[PBE+D3(BJ)] HgZn₂MgSe₄ [Pmm2], Cl atom occupying a Se lattice site (Cl_Se) (next to 2 Hg and 2 Zn), site fraction 1/16 (remark: doubtful: it includes the strain energy of another functional's geometry): substitution energy = 0.25 eV